Calculated properties

crystal & system & theory & remark & adsorption energy for molecular (undissociated) adsorption, negative if favourable [eV] \\
\hline
Ru(0001) (clean surface) & butanoic acid adsorbed, 1.01 nm² supercell & optB88-vdW//r2SCAN+rVV10 & not checked against measurements & -1.12 \\
amorphous Si$_3$N$_4$ with 4.3 NH$_2$ and 4.3 NH per 100 Å² of surface & bis(cyclopentadienyl)ruthenium adsorbed on a full inhibitor layer of butanal (bound by butanal → C4H8O*; 0.9 per nm²), 1.16 nm² supercell & HSE06-D3(BJ)//r2SCAN+rVV10 & not checked against measurements; one patch of a glass that a learned potential made; the slab has a lower form & -0.99 \\
clean TiN(100) & pyrrole adsorbed, 1.16 nm² supercell & optB88-vdW//r2SCAN+rVV10 & not checked against measurements & -0.77 \\
hydroxylated monoclinic ZrO2(-111), with 4.5 bridging OH per nm², carrying the product of O-H* + Ru(tmm)(CO)3 → O-Ru(CO)3(tmm·H)* & H2 adsorbed, 1.33 nm² supercell & r2SCAN+rVV10 & not checked against measurements & -0.17 \\
Co(0001) (clean surface) & ethanol adsorbed, 0.84 nm² supercell & rev-vdW-DF2//r2SCAN+rVV10 & this method missed its lab check on desorption & -0.63 \\
amorphous SiO$_2$ with 4.1 OH/nm² & bis(cyclopentadienyl)ruthenium adsorbed on a full inhibitor layer of (dimethylamino)trimethylsilane (bound by SiMe3(NMe2) + H* → SiC3H9* + C2H7N; 2.8 per nm²), 1.45 nm² supercell & ωB97M-V//r2SCAN+rVV10 & not checked against measurements; one patch of a glass that a learned potential made; the slab has a lower form & -0.65 \\
pristine C54-TiSi$_2$(001) & HfCl4 adsorbed on a full inhibitor layer of ethanol (bound by EtOH → C2H5O* + H*; 5.1 per nm²), less one molecule per cell,, 1.57 nm² supercell & r2SCAN+rVV10 & not checked against measurements; the slab has a lower form & -0.57 \\
Mo(110) (clean surface) & isopropoxodimethylaluminium adsorbed, 1.12 nm² supercell & RPBE//r2SCAN+rVV10 & not checked against measurements & -0.82 \\
Cu(111) (clean surface) & CF3COOH adsorbed, 0.88 nm² supercell & r2SCAN+rVV10 & - & -0.59 \\
amorphous HfO2 with 6.7 OH per nm² & bis(ethylcyclopentadienyl)ruthenium adsorbed on a full inhibitor layer of 3-hexyne (bound by hexyne + H* → C6H11*; 2.5 per nm²), less one molecule per cell,, 1.19 nm² cell & optB88-vdW//r2SCAN+rVV10 & not checked against measurements; crowded by its periodic images; one patch of a glass that a learned potential made & -1.29 \\
W(110) (clean surface) & AlCl3 adsorbed on a full inhibitor layer of (dimethylamino)trimethylsilane (bound by SiMe3(NMe2) → SiC5H14N* + ½ H2; 2.0 per nm²), 1.48 nm² supercell & optB88-vdW//r2SCAN+rVV10 & not checked against measurements & -1.53 \\
amorphous Al$_2$O$_3$ with 7.2 OH/nm² & tris(dimethylamino)(methyl)silane adsorbed, 1.11 nm² supercell & rev-vdW-DF2//r2SCAN+rVV10 & not checked against measurements; one patch of a glass that a learned potential made; the slab has a lower form & -1.00 \\
OH/H-terminated Si(100)-(2×1) (one of each per dimer, all OH on the same side of the dimer row) & MoO2Cl2 adsorbed on a full inhibitor layer of (dimethylamino)trimethylsilane (bound by SiMe3(NMe2) + H* → SiC3H9* + C2H7N; 3.4 per nm²), less one molecule per cell,, 1.18 nm² supercell & r2SCAN+rVV10 & not checked against measurements & -0.82 \\